Pb2Ge3HgTe6 (space group C2/m) by DFT-HSE06 => calculated E_gap 0.00 eV